DFT results

- Cl adsorbed on clean AlN(10-10), coverage 8.6 nm⁻², reaction Cl(g) → Cl(surface), 0.93 nm² cell: HSE06//r2SCAN+rVV10 (remark: not checked against measurements; a rebuilt layer, which a real surface needn't reach) mean energy of reaction for building up this coverage from zero -3.01 eV
- initially bare α-Al2O3(1-102), after replacing 4.1 O per nm² by S, reaction O(surface) + H2S(g) → S(surface) + H2O(g), 1.22 nm² cell: HSE06//r2SCAN+rVV10 (remark: not checked against measurements) mean energy of reaction for building up this coverage from zero 0.65 eV, interval-averaged reaction energy (coverage from 1.6/nm² to the current coverage) 0.70 eV
- hydroxylated, reconstructed tetragonal SrTiO₃(001) with a SrO termination, twofold Sr-bridging OH and lattice OH, following replacement of 3.3 OH per nm² by Br, reaction OH(surface) + HBr(g) → Br(surface) + H2O(g), 1.21 nm² cell: rev-vdW-DF2//r2SCAN+rVV10 (remark: not checked against measurements) mean energy of reaction for building up this coverage from zero -0.95 eV, interval-averaged reaction energy (coverage from 1.7/nm² to the current coverage) -0.82 eV
- rearranged bare-surface C54-TiSi₂(001) with 3.8 O atoms per nm² adsorbed, reaction O(g) → O(surface), 1.57 nm² cell: RPBE//r2SCAN+rVV10 (remark: not checked against measurements; a rebuilt layer, which a real surface needn't reach) mean energy of reaction for building up this coverage from zero -6.43 eV